formula & symmetry & case & functional & result \\
\hline
Au1 Sn1 Sr2 & Amm2, no. 38 & - & r2SCAN & transverse speed of sound in a polycrystal 1.595 km/s; elastic Debye temperature 166.0 K \\
Ba3 Mn1 O6 Sb2 & P$\bar{3}$m1, no. 164 & at 3 GPa & r2SCAN+rVV10 & density of states within about 0.4 eV of the Fermi level 0.174 states/eV per atom; spin polarisation near the Fermi level 25.28 %; largest spin moment on one atom 4.337 μB \\
Pt2 Ta1 Ti5 & P$\bar{4}$m2, no. 115 & - & PBEsol & density of states within about 0.2 eV of the Fermi level 0.972 states/eV per atom; shear modulus (Hill average) 81.99 GPa; Young's modulus (Hill average) 214.3 GPa; elastic constant C11 324.2 GPa; elastic constant C12 113.4 GPa; elastic constant C13 113.8 GPa \\
Al1 Ga4 In3 P6 Sb2 & Pm, no. 6 & - & PET-OMAD-S (machine-learned potential) & formation energy -0.2 eV per atom \\
Al2 As3 Ga1 & P3m1, no. 156 & - & r2SCAN & hole mass (harmonic mean over directions) 0.231 m_e \\
Ti3Pt12Cu & P4/mmm & on the lattice of Mn3Pt12Cu & SevenNet-0 (machine-learned potential) & elastic constant C44 60.57 GPa; Poisson's ratio (Hill average) 0.393; longitudinal speed of sound in a polycrystal 4.203 km/s; transverse speed of sound in a polycrystal 1.764 km/s; elastic Debye temperature 239.9 K \\
Ge1 In2 Te1 & I$\bar{4}$2d, no. 122 & - & PBEsol & volume 32 Å³ per atom \\
Co1 Cs1 H6 Zn1 & P312, no. 149 & at 3 GPa & vdW-DF3-opt1 & volume 11 Å³ per atom \\
Hg2 Mg1 Se5 Zn2 & R3m, no. 160 & - & r2SCAN+rVV10 & hole mass (harmonic mean over directions) 0.173 m_e \\
Cd1 Ge2 & R$\bar{3}$m, no. 166 & - & LDA & formation energy 0.2 eV per atom \\
TaNb4Mo5 & P4/mmm & - & PET-OMat-S (machine-learned potential) & formation energy -0.1 eV per atom \\
As1 B4 N1 Sb2 & P3m1, no. 156 & - & r2SCAN & density 5.480 g/cm³; mean distance to the nearest neighbour 1.965 Å; lattice constant a 3.424 Å; lattice constant c 11.21 Å; mean distance from the B site to its first shell of neighbours 2.064 Å \\